r²SCAN+rVV10 predicts that a shorted capacitor of polar (Pca21) Hf0.5Zr0.5O2 (111) between Ru(0001) electrodes (10 cation planes thick, ordered alloy, hcp Ru strained to fit the film, abrupt single-domain model, polarization counted from cubic fluorite, at the interface that the polarization points away from) (remark: not checked against measurements) has a number of contacts per unit area between film Hf and electrode Ru atoms of 15.5 per nm², a length of the shortest contact between hafnium in the film and ruthenium in the electrode of 3.00 angstrom and an average length of interfacial contacts between Hf atoms of the film and Ru atoms of the electrode of 3.43 angstrom.